tetragonal In3GaTe4 [I-42m] was studied in PBE, where its mean atomic volume equals 32 Å³/atom.

monoclinic InAlO3 [Cm] ((010) biaxial strain, ε = +1.6%) was studied in PBEsol, where its mean atomic volume equals 11 Å³/atom.

Within LDA, tetragonal Hg2SSe [P-4m2] is found to have a mean atomic volume of 26 Å³/atom.

monoclinic Hf2Ti3VN6 [Cm] (uniaxial [001] strain of +1%) was studied in r2SCAN, where its mean atomic volume equals 10 Å³/atom.

Within PBEsol, rhombohedral SiSn [R3m] is found to have a mean atomic volume of 27 Å³/atom.

Within r2SCAN, tetragonal Ge2SeTe [P4/mmm] (external pressure of 1 GPa) is found to have a mean atomic volume of 24 Å³/atom.

Li2NiIn [F-43m] (+2.4% biaxial strain in the (111) plane) was studied in LDA, where its mean atomic volume equals 14 Å³/atom.

Within PBE, hexagonal Al3Ir [P63/mmc] is found to have a mean atomic volume of 15 Å³/atom.